Task: estimate the PBE0-D3(BJ)//ωB97X-D3(BJ) result for the product complex of the gas-phase reaction Hf(N(CH3)2)4 + SiH3NHSiH3 → Hf(N(SiH3)2)(N(CH3)2)3 + HN(CH3)2 (singlet; second reactant: a molecular model of an imide bridge; surface modeled: silicon nitride) (remark: not checked against measurements).
Answer: enthalpy relative to the separated reactants at 298 K -99.8 kJ mol⁻¹

Q: What does hybrid DFT (HSE06) give for Al-site Be in CuAu-I Ga0.5Al0.5As (an ordered alloy, with the pure elements as reservoirs) (remark: not checked against measurements)?
A: The formation energy with the Fermi level at midgap is 0.72 eV, the defect charge state q (EF at midgap) is -1 e and the energy of formation for net charge -1 with the electron chemical potential at the VBM is 1.65 eV.

Q: What does HSE06 on r2SCAN geometries give for a Zn atom (bonded to 5 O; to 4 O without the defect; 3.81 Å from the defect) at interstitial H (charge -1; as H on metal; nearest metals Ga at 1.6 Å, Ga at 2.2 Å, In at 2.2 Å, Ga at 2.8 Å and Zn at 3.0 Å) in a-InGaZnO4 (cooling rate 270 K/ps) (remark: such values missed their lab check; a learned potential made the glass; usually not the lowest form at this charge)?
A: The QCC C_Q for Zn-67 is 24.5 MHz.

Q: What does r2SCAN+rVV10 give for fluorine adatom on the clean Cu2O (111) surface (coverage 0.81 per nm²) (remark: the gap nearly closes, so it's sensitive to the cell and method; distant slab atoms move, so it may depend on the cell's size; the surface is metastable, as it has a lower form)?
A: The distortion energy of the surface on adsorption is 0.29 eV, the adsorbate-slab interaction energy, excluding deformation energies is -4.36 eV, the non-local van der Waals contribution to the adsorption energy is -0.07 eV, the change in vibrational zero-point energy (ZPE) due to adsorption is 0.05 eV and the top harmonic vibrational wavenumber of the adsorbate is 572 cm^-1.

Q: What does LC-ωPBE-D3(BJ)/SMD//B3LYP-D4 give for the aqueous cleavage of the Ge-N bond of Ge(OH)3-NHGe(OH)3 (a cluster model of the oxidised surface of a nitride of Ge) by water (3 further explicit waters, in pure water, associative path) (remark: this method missed its lab check; the change with temperature is unreliable)?
A: The log10(k_Eyring/s⁻¹) per bond at 80 °C in pure water is 1.3 and the log10(k_Eyring/s⁻¹) per bond at 160 °C in pure water is 1.7.

Q: What does BEEF-vdW on rev-vdW-DF2 geometries give for an ordered monolayer of the thiol C12H26S (R-SH → RS* + H*, R = dodecyl, H* on a surface anion) on bare (10-10) surface of GaN (remark: not checked against measurements; a small difference, which magnifies errors)?
A: The ΔE per added molecule (2.43 → 3.04 molecules/nm², ΔE < 0 favorable) is -3.0 eV and the ΔE per added molecule (3.04 → 4.06 molecules/nm², ΔE < 0 favorable) is -3.2 eV.

Q: What does rev-vdW-DF2 give for beta-B2Mo in R-3m (remark: not checked against measurements)?
A: The E_f is -0.45 eV per atom.
Measurements on B2Mo (hexagonal, P6/mmm) find a formation enthalpy of -96.2 kJ/mol (298 K).

Task: estimate the r2SCAN+rVV10 result for the reaction SiH3* + H* → SiH2* + H2(g) (elimination from an adsorbed fragment; the group's H leaves with the other site's H) at an atom of a step's edge and the lower terrace's nearest (Si-SiH3 and C-H) on otherwise hydrogen-terminated 4H-SiC(000-1) surface with steps one bilayer high (2.62 nm² cell).
Answer: transition-state interatomic distance of the H–H bond made in the reaction 0.95 Å, transition-state interatomic distance of the Si–H bond broken in the reaction 1.74 Å, transition-state interatomic distance of the C–H bond broken in the reaction 1.60 Å and lower-bound estimate of the transition structure's imaginary frequency 1327 cm^-1

Task: estimate the transition-state theory on optB88-vdW//r2SCAN+rVV10 result for the reaction WCl5 → WCl4* + Cl* at a full inhibitor layer of aniline (bound by aniline → C6H6N* + ½ H2; 4.5 per nm²) on bare TiN(100) slab (1.78 nm² cell, gas at 10 Pa) (remark: not checked against measurements; from a constrained structure, not a true saddle; its electronic state is in doubt; the adsorbed precursor is ionized, so this holds only at about one per cell; the product can fall back, so it assumes a further step that takes 1 s; the top may be a constrained point on the way into the layer; with estimated vibrations).
Answer: log10 of the net rate per site in s⁻¹ at 250 °C, ignoring competing reactions -12.4, log10 of the net rate per site in s⁻¹ at 400 °C, ignoring competing reactions -13.0 and log10 of the net rate per site in s⁻¹ at 550 °C, ignoring competing reactions -13.3

Q: What does r2SCAN+rVV10 give for anatase TiO2 with 2 Lu for Ti and 1 O vacancy in 8 formula units (lowest arrangement found, stress-free, space group P1) (remark: not checked against measurements; the anatase cell is probably only metastable; the anatase cell is partly reconstructed)?
A: The average bond length at the Ti sites is 1.899 Å, the effective coordination number of Ti is 4.9, the average bond length at the Lu sites is 2.199 Å and the effective coordination number of Lu is 6.4.

Task: estimate the ωB97X-D3(BJ) result for gaseous POBr3 (name: tribromooxophosphorus).
Answer: Hirshfeld atomic charge of P 0.34 e, Hirshfeld atomic charge of O -0.36 e and Hirshfeld net atomic charge on each bromine 0.01 e

Q: What does PBEsol on HSE06 geometries give for the model's 3 In atoms bonded to five O in the amorphous InGa3Zn2O8 in a stack of amorphous InGa3Zn2O8 capped with amorphous HfO2 (remark: atoms' shifts narrowly missed their lab check; one small model of the interface)?
A: The mean initial-state In 3d core-level shift (CLS), referenced to the average BE inside the a-InGa3Zn2O8 is 0.02 eV, the lowest initial-state shift ΔEB of the In 3d level relative to its mean in the interior of the amorphous InGa3Zn2O8 is -0.11 eV and the highest initial-state In 3d CLS from the average line in the interior of the amorphous InGa3Zn2O8 is 0.21 eV.

Task: estimate the PBEsol ΔSCF on r2SCAN+rVV10 geometries result for a C atom (in C4MoO4; bonded to O and Mo; one of 3 alike) of reacted Mo(CO)6 (split into C4MoO4 (on Ir) and 2 × CO (on Ir)) on Ir(111) (clean surface) (coverage 0.98 per nm²) (remark: not checked against measurements; other products may be lower).
Answer: chemical shift ΔEb of the C 1s photoelectron line after adding the work function of the surface without adsorbates, taking C attached to O and Mo in gas-phase Mo hexacarbonyl as zero -2.15 eV

Q: What does r2SCAN with HSE06 band edges give for C at an interstitial site in α-quartz GeO2 (remark: a lower state may be missing; an unsure finite-size correction; the host's gap may be too narrow; not converged with the cell's size)?
A: The trap level Et − Ev (4+/2+) is 2.02 eV and the trap depth Ec − Et (4+/2+) is 3.47 eV.

Q: What does r2SCAN with a full core hole give for an O atom (neighbours Ga at 1.86 Å (which has 5 O), Zn at 1.87 Å (4 O), In at 2.05 Å (5 O); 2.51 Å from the defect) at an O vacancy (charge +2; the missing O was bonded to 2 In and 2 Zn; nearest metals Zn at 2.2 Å, Zn at 2.4 Å, In at 2.5 Å, In at 2.7 Å and Ga at 2.9 Å) in amorphous In-Ga-Zn oxide (In:Ga:Zn = 2:1:1) (1 eV broadening, energy scale calibrated to ZnO's measured peak) (remark: such values missed their lab check; a learned potential made the glass; includes a lasting rearrangement of the glass)?
A: The O K-edge NEXAFS peak position (5th of 5) is 545.6 eV.

Task: estimate the r2SCAN+rVV10 result for polar orthorhombic (Pca21) Hf0.5Zr0.5O2 with Be on 6.25% of the cation sites and compensating vacancies on 3.12% of the O sites (stress-free, one quasi-random Hf15Zr15Be2O62 cell) (remark: not checked against measurements).
Answer: one third of the trace of the optical dielectric tensor 4.71

Task: estimate the rev-vdW-DF2 result for the decomposition of adsorbed Mo(NH2)F4 to adsorbed MoF4 and NH2 over the Mo/N-terminated (001) surface of β-Mo2N (remark: this method missed its lab check; the program warned about an electronic state).
Answer: forward activation barrier from the adsorbed reactant 1.00 eV

Q: What does one-shot HSE06 on r2SCAN+rVV10 orbitals and geometries give for a free-standing (-111) slab of monoclinic (P21/c) Hf0.5Zr0.5O2 with 6 cation layers (Hf and Zr in alternate planes, bare) (remark: not checked against measurements)?
A: The E_surf (mean of both faces) is 1.08 J m⁻² and the energy above the bulk monoclinic (P21/c) polymorph is 247.6 meV per cation.

Q: What does DFT (r2SCAN) give for sp²-bonded a-BN with one extra In atom (charge +1, mean over cells' lowest sites) (remark: the glass is a bond-switching model)?
A: The net Bader charge of In is 0.78 e and the spin moment of the whole cell (N↑ − N↓) is 0 μ_B.

Q: What does DD-r2SCAN give for a Bi-vacancy complex (Bi_Si–v_Si) in diamond cubic Si in Fd-3m (net spin 2 μB at charge +1 and 1 μB at charge 0) (remark: the spin is unsure; may be a broken-symmetry spin state; such values missed their lab check)?
A: The vertical photoluminescence energy for electron capture at charge +1 is 0.94 eV, the vertical defect-to-conduction-band transition energy, initial charge 0 is 1.07 eV, the vertical emission energy for radiative hole capture at charge state 0 is 0.08 eV and the vertical valence-band-to-defect transition energy, initial charge +1 is 0.21 eV.

Q: What does DFT (r2SCAN) give for Co diffusing by the vacancy mechanism in CW2 in P-31m (on W's site, paired with a vacancy of W) (remark: not checked against measurements)?
A: The binding energy of the solute–vacancy pair (positive values mean binding) is 0.30 eV.

Q: What does PBE0-D3(BJ) give for the gas-phase reaction Lu(NEt2)3 → LuH(NEt2)2 + EtN=CHMe?
A: The magnitude of the imaginary vibrational frequency at the first-order saddle point is 282 cm^-1, the breaking C-H bond length in the transition state is 2.117 Å, the breaking Lu-N bond length in the transition state is 2.315 Å and the forming Lu-H bond length in the transition state is 2.040 Å.

Task: estimate the r2SCAN+rVV10 result for a short-circuited Al(001)/KNbO3(001)/Al(001) capacitor with a tetragonal P4mm film (17 cation planes thick, ending in KO, fcc Al strained to fit the film, abrupt single-domain model, planes counted from the interface that the polarization points away from) (remark: not checked against measurements; an electrode reconstructed).
Answer: out-of-plane component of the cation–anion relative polar displacement for cation layer 1 0.30 Å, out-of-plane component of the cation–anion relative polar displacement for cation layer 2 0.08 Å, out-of-plane component of the cation–anion relative polar displacement for cation layer 3 0.08 Å, out-of-plane component of the cation–anion relative polar displacement for cation layer 4 0.11 Å, out-of-plane component of the cation–anion relative polar displacement for cation layer 5 0.06 Å and out-of-plane component of the cation–anion relative polar displacement for cation layer 6 0.11 Å

Task: estimate the HSE06 on r2SCAN geometries result for an O atom (bonded to 1 Ga and 2 Zn at 1.80 to 1.97 Å) in amorphous In-Ga-Zn oxide (In:Ga:Zn = 1:2:1) (defect-free, quenched sample 2) (remark: such values missed their lab check; a learned potential made the glass; the sign means little, as η is near 1).
Answer: C_Q(¹⁷O) -4.30 MHz

Q: What does r2SCAN ΔSCF give for an O atom (of a hydroxyl; neighbours In at 2.25 Å (which has 6 O), In at 2.25 Å (6 O), In at 2.45 Å (5 O); H at 0.987 Å; 0.99 Å from the defect) at an O vacancy holding two H (charge +2; as one H on metal and a hydroxyl; the missing O was bonded to 3 In; nearest metals In at 2.1 Å, In at 2.1 Å, In at 2.3 Å, In at 3.4 Å and In at 3.6 Å) in amorphous indium-zinc oxide (5:1 In:Zn) (remark: a learned potential made the glass; includes a lasting rearrangement of the glass; without the cell's charged background, about 0.2 eV higher per unit of positive charge)?
A: The O 1s binding energy relative to the average for oxygen in the defect-free film is 1.23 eV.

Task: estimate the scalar-relativistic ωB97M-V result for a neutral Mg atom interacting with a neutral Ca atom in vacuum (lowest electronic state found, spin-unrestricted) (remark: unlike r2SCAN's).
Answer: difference between the numbers of majority- and minority-spin electrons at 2.4 Å 0.00, difference between the numbers of majority- and minority-spin electrons at 2.6 Å 0.00 and difference between the numbers of majority- and minority-spin electrons at 2.8 Å 0.00

Task: estimate the r2SCAN+rVV10//rev-vdW-DF2 result for O2 adsorbed on Si-terminated ZrSi2(021) (axes c < a < b) (remark: the same calculation in rev-vdW-DF2 missed its lab check; some starts fell apart, so it may be short-lived).
Answer: adsorption energy, with more negative values meaning stronger binding -2.85 eV and formation energy with H2O(g) and H2(g) as reference states 2.12 eV

Q: What does r2SCAN-D4//ωB97X-D3(BJ) give for the gas-phase dissociative ionization e⁻ + Sn(SH)3 → Sn(SH)2 + SH⁺ + 2 e⁻ (remark: not checked against measurements)?
A: The 0 K thermochemical limit for the reaction is 11.72 eV.

Task: estimate the DFT (r2SCAN) result for H_i defect in amorphous In-Ga oxide, cation ratio In:Ga = 1:2 (charge -1, as a hydroxyl whose O is bonded to Ga at 1.86 Å, In at 2.26 Å, with the next O 1.74 Å from H) (remark: a learned potential made the glass; this method's wavenumbers just missed their lab check).
Answer: harmonic O–H stretch wavenumber 3312 cm^-1, O-H bond length 0.986 Å and H Bader charge 0.63 e

Q: What does scalar-relativistic CCSD(T) give for a neutral B atom interacting with a neutral W atom in vacuum (lowest electronic state found, classical scattering by the repulsive part of the potential, by centre-of-mass energy) (remark: not checked against measurements)?
A: The cross section for momentum transfer at an energy of 100 eV is 2.51 Å², the cross section for momentum transfer at an energy of 300 eV is 1.47 Å², the cross section for momentum transfer at an energy of 1000 eV is 0.710 Å² and the cross section for momentum transfer at an energy of 3000 eV is 0.324 Å².

Task: estimate the PBE0-D3(BJ)//ωB97X-D3(BJ) result for the gas-phase dissociative electron attachment e⁻ + GaMe2(NEtMe) → GaMe(NEtMe) + CH3⁻ (remark: not checked against measurements).
Answer: 0 K thermochemical limit for the reaction 3.25 eV

Task: estimate the r2SCAN-D4//ωB97X-D3(BJ) result for gaseous IrCp(C2H4)(CO) (name: carbonyl(cyclopentadienyl)(ethylene)iridium) (remark: not checked against measurements; the ion is at best metastable; a dipole-bound anion wouldn't show in this basis).
Answer: EA_ad -0.22 eV